Computed values

With r2SCAN meta-GGA, we obtain for ordered ZnSn0.5Ge0.5N2 [Pc] a mass per unit volume of 6.319 g cm⁻³, a mean distance to the closest neighbouring atom of 1.932 Å, a unit-cell parameter a of 5.340 Å, a b lattice parameter of 5.658 Å, a unit-cell edge length c of 8.467 Å and a lattice angle β of the conventional cell of 129.0 degrees.
With DFT (PBEsol), we obtain for Rb2KTa2NbO9 [P3m1] a mass per unit volume of 6.879 g cm⁻³, a mean distance to the closest neighbouring atom of 2.105 Å, a unit-cell parameter a of 5.687 Å, a unit-cell edge length c of 6.971 Å, a mean separation ⟨d⟩ between niobium and its 3 closest neighbors of 1.929 Å and a mean separation ⟨d⟩ between tantalum and its 3 closest neighbors of 1.934 Å.
Calculations on Ni9HfTi8 [P31m] with r2SCAN meta-GGA yield a mass per unit volume of 7.380 g cm⁻³, a mean distance to the closest neighbouring atom of 2.481 Å, a unit-cell parameter a of 7.331 Å, a unit-cell edge length c of 5.268 Å, a mean separation ⟨d⟩ between titanium and its 7 closest neighbors of 2.600 Å and a mean separation ⟨d⟩ between hafnium and its 7 closest neighbors of 2.608 Å.
Calculations on MgCdSn2F12 [I4/mmm] with r2SCAN meta-GGA yield a mass per unit volume of 3.552 g cm⁻³, a mean distance to the closest neighbouring atom of 1.951 Å, a unit-cell parameter a of 5.768 Å, a unit-cell edge length c of 16.93 Å and a mean separation ⟨d⟩ between cadmium and its 6 closest neighbors of 2.243 Å.
With r2SCAN meta-GGA, we obtain for YLu3S4Te2 [C2] a mass per unit volume of 5.760 g cm⁻³, a mean distance to the closest neighbouring atom of 2.739 Å, a unit-cell parameter a of 6.698 Å, a b lattice parameter of 13.23 Å, a unit-cell edge length c of 6.695 Å and a lattice angle β of the conventional cell of 104.3 degrees.
Calculations on CsCaHClF [Pmmm] with HSE06 hybrid DFT yield a mass per unit volume of 3.112 g cm⁻³, a mean distance to the closest neighbouring atom of 2.610 Å, a mean separation ⟨d⟩ between fluorine and its 2 closest neighbors of 2.259 Å and a mean separation ⟨d⟩ between chlorine and its 2 closest neighbors of 2.764 Å.
Calculations on Pd6Al [R-3] with r2SCAN meta-GGA yield a mass per unit volume of 10.72 g cm⁻³, a mean distance to the closest neighbouring atom of 2.712 Å, a unit-cell parameter a of 7.269 Å, a unit-cell edge length c of 6.758 Å and a mean separation ⟨d⟩ between palladium and its 12 closest neighbors of 2.753 Å.
With DFT (PBEsol), we obtain for BaEuTi2O5 [I4mm] a mass per unit volume of 6.505 g cm⁻³, a mean distance to the closest neighbouring atom of 2.117 Å, a unit-cell parameter a of 5.563 Å, a unit-cell edge length c of 15.34 Å, a mean separation ⟨d⟩ between barium and its 8 closest neighbors of 2.746 Å and a mean separation ⟨d⟩ between europium and its 8 closest neighbors of 2.674 Å.
Calculations on Fe12SiGe3 [Pm-3m] with DFT (PBEsol) yield a mass per unit volume of 8.621 g cm⁻³, a mean distance to the closest neighbouring atom of 2.415 Å, a unit-cell parameter a of 5.609 Å, a mean separation ⟨d⟩ between germanium and its 8 closest neighbors of 2.438 Å and a mean separation ⟨d⟩ between silicon and its 8 closest neighbors of 2.400 Å.
Calculations on Y4Ga2O [P21/m] with r2SCAN meta-GGA yield a mass per unit volume of 4.968 g cm⁻³, a mean distance to the closest neighbouring atom of 2.417 Å, a unit-cell parameter a of 6.375 Å, a b lattice parameter of 6.754 Å, a unit-cell edge length c of 8.398 Å and a lattice angle β of the conventional cell of 109.1 degrees.
Calculations on NiPd3Al4Pb4 [P-43m] with r2SCAN meta-GGA yield a mass per unit volume of 8.873 g cm⁻³, a mean distance to the closest neighbouring atom of 2.663 Å, a unit-cell parameter a of 6.266 Å, a mean separation ⟨d⟩ between nickel and its 8 closest neighbors of 2.659 Å and a mean separation ⟨d⟩ between palladium and its 8 closest neighbors of 2.732 Å.
Calculations on SnPb5SeS5 [Pm] with HSE06 hybrid DFT yield a mass per unit volume of 7.151 g cm⁻³, a mean distance to the closest neighbouring atom of 2.855 Å, a unit-cell parameter a of 7.393 Å, a b lattice parameter of 4.218 Å, a unit-cell edge length c of 10.38 Å and a lattice angle β of the conventional cell of 90.36 degrees.
With r2SCAN meta-GGA, we obtain for ordered Zn0.125Hg0.875Se0.5Te0.5 [P3m1] a mass per unit volume of 7.523 g cm⁻³, a mean distance to the closest neighbouring atom of 2.661 Å, a unit-cell parameter a of 8.925 Å, a unit-cell edge length c of 7.346 Å, a mean separation ⟨d⟩ between zinc and its 4 closest neighbors of 2.564 Å and a mean separation ⟨d⟩ between mercury and its 4 closest neighbors of 2.773 Å.
Calculations on AgCu2Al2In2 [Amm2] with r2SCAN meta-GGA yield a mass per unit volume of 7.114 g cm⁻³, a mean distance to the closest neighbouring atom of 2.690 Å, a unit-cell parameter a of 4.114 Å, a b lattice parameter of 4.146 Å, a unit-cell edge length c of 28.38 Å and a mean separation ⟨d⟩ between aluminum and its 12 closest neighbors of 2.989 Å.
With r2SCAN meta-GGA, we obtain for TaTiSi3C5 [Cm] a mass per unit volume of 5.324 g cm⁻³, a mean distance to the closest neighbouring atom of 1.919 Å, a unit-cell parameter a of 10.49 Å, a b lattice parameter of 3.183 Å, a unit-cell edge length c of 7.994 Å and a lattice angle β of the conventional cell of 119.3 degrees.
With HSE06 hybrid DFT, we obtain for BaPb4Te2S3 [Imm2] a mass per unit volume of 7.041 g cm⁻³, a mean distance to the closest neighbouring atom of 3.079 Å, a unit-cell parameter a of 4.445 Å, a b lattice parameter of 6.290 Å, a unit-cell edge length c of 22.22 Å and a mean separation ⟨d⟩ between tellurium and its 6 closest neighbors of 3.215 Å.
With r2SCAN meta-GGA, we obtain for Mg2ScTiRh2Pt2 [P-42m] a mass per unit volume of 9.866 g cm⁻³, a mean distance to the closest neighbouring atom of 2.685 Å, a unit-cell parameter a of 6.387 Å, a unit-cell edge length c of 6.085 Å, a mean separation ⟨d⟩ between scandium and its 14 closest neighbors of 2.906 Å and a mean separation ⟨d⟩ between titanium and its 14 closest neighbors of 2.903 Å.
With HSE06 hybrid DFT, we obtain for BaS2O [Aea2] a mass per unit volume of 3.333 g cm⁻³, a mean distance to the closest neighbouring atom of 1.969 Å, a unit-cell parameter a of 8.251 Å, a b lattice parameter of 8.004 Å, a unit-cell edge length c of 6.562 Å and a mean O NN distance of 1.709 Å.
With r2SCAN meta-GGA, we obtain for La4AsN3 [Pm-3m] a mass per unit volume of 6.417 g cm⁻³, a mean distance to the closest neighbouring atom of 2.792 Å, a unit-cell parameter a of 5.583 Å, a mean separation ⟨d⟩ between nitrogen and its 6 closest neighbors of 2.792 Å and a mean separation ⟨d⟩ between arsenic and its 6 closest neighbors of 2.792 Å.
With r2SCAN meta-GGA, we obtain for Au4Sn3Sb [Pmm2] a mass per unit volume of 11.80 g cm⁻³, a mean distance to the closest neighbouring atom of 2.803 Å and a mean separation ⟨d⟩ between tin and its 7 closest neighbors of 3.011 Å.
Calculations on Ta2ZnBr2Cl4 [C2/m] with r2SCAN+D3(BJ) yield a mass per unit volume of 6.221 g cm⁻³, a mean distance to the closest neighbouring atom of 2.505 Å, a unit-cell parameter a of 14.30 Å, a b lattice parameter of 3.365 Å, a unit-cell edge length c of 8.658 Å and a lattice angle β of the conventional cell of 110.9 degrees.
Calculations on ordered Ga0.75Al0.125In0.125Se0.5S0.5 [Cm] with rev-vdW-DF2 yield a mass per unit volume of 4.348 g cm⁻³, a mean distance to the closest neighbouring atom of 2.415 Å, a unit-cell parameter a of 32.53 Å, a b lattice parameter of 3.724 Å, a unit-cell edge length c of 6.459 Å and a lattice angle β of the conventional cell of 101.4 degrees.
Calculations on Ba4Pd4LiAg3Zn4 [R3m] with r2SCAN meta-GGA yield a mass per unit volume of 6.571 g cm⁻³, a mean distance to the closest neighbouring atom of 2.781 Å, a unit-cell parameter a of 9.027 Å, a unit-cell edge length c of 16.84 Å, a mean separation ⟨d⟩ between silver and its 6 closest neighbors of 2.751 Å and a mean separation ⟨d⟩ between lithium and its 6 closest neighbors of 2.655 Å.
Calculations on InGa3Al3N7 [Cm] with r2SCAN meta-GGA yield a mass per unit volume of 5.191 g cm⁻³, a mean distance to the closest neighbouring atom of 1.918 Å, a unit-cell parameter a of 22.88 Å, a b lattice parameter of 3.184 Å, a unit-cell edge length c of 4.505 Å and a lattice angle β of the conventional cell of 101.4 degrees.
With HSE06 hybrid DFT, we obtain for Cu3AgHg2Si2S8 [P1] a mass per unit volume of 5.196 g cm⁻³, a mean distance to the closest neighbouring atom of 2.246 Å, a unit-cell parameter a of 6.365 Å, a b lattice parameter of 6.622 Å, a unit-cell edge length c of 7.676 Å and a mean separation ⟨d⟩ between copper and its 4 closest neighbors of 2.342 Å.
Calculations on GeP2 [Pa-3] with r2SCAN meta-GGA yield a mass per unit volume of 4.217 g cm⁻³, a mean distance to the closest neighbouring atom of 2.252 Å, a unit-cell parameter a of 5.963 Å and a mean P NN distance of 2.116 Å.
With HSE06 hybrid DFT, we obtain for CsRbK2PdPtTe4 [P1] a mass per unit volume of 5.197 g cm⁻³, a mean distance to the closest neighbouring atom of 3.049 Å, a mean separation ⟨d⟩ between platinum and its 4 closest neighbors of 2.651 Å and a mean separation ⟨d⟩ between palladium and its 4 closest neighbors of 2.658 Å.
Calculations on Sb3TeSe [P2/m] with r2SCAN meta-GGA yield a mass per unit volume of 6.216 g cm⁻³, a mean distance to the closest neighbouring atom of 2.908 Å, a unit-cell parameter a of 7.263 Å, a b lattice parameter of 4.161 Å, a unit-cell edge length c of 10.55 Å and a lattice angle β of the conventional cell of 106.6 degrees.
Calculations on CrCo8 [I4/mmm] with r2SCAN meta-GGA yield a mass per unit volume of 8.859 g cm⁻³, a mean distance to the closest neighbouring atom of 2.472 Å, a unit-cell parameter a of 7.479 Å, a unit-cell edge length c of 3.509 Å and a mean separation ⟨d⟩ between cobalt and its 12 closest neighbors of 2.488 Å.
With r2SCAN+D3(BJ), we obtain for Nb2WSeS5 [Cm] a mass per unit volume of 5.691 g cm⁻³, a mean distance to the closest neighbouring atom of 2.432 Å, a unit-cell parameter a of 15.86 Å, a b lattice parameter of 3.342 Å, a unit-cell edge length c of 7.159 Å and a lattice angle β of the conventional cell of 110.5 degrees.
Calculations on ordered ZnSnSi0.5Ge0.5O5 [C2] with r2SCAN meta-GGA yield a mass per unit volume of 5.127 g cm⁻³, a mean distance to the closest neighbouring atom of 1.779 Å, a unit-cell parameter a of 7.580 Å, a b lattice parameter of 8.276 Å, a unit-cell edge length c of 7.439 Å and a lattice angle β of the conventional cell of 119.2 degrees.
Calculations on BeNa2SiSe4 [I-4] with DFT (PBEsol) yield a mass per unit volume of 3.592 g cm⁻³, a mean distance to the closest neighbouring atom of 2.403 Å, a unit-cell parameter a of 6.527 Å, a unit-cell edge length c of 8.660 Å and a mean separation ⟨d⟩ between sodium and its 4 closest neighbors of 2.904 Å.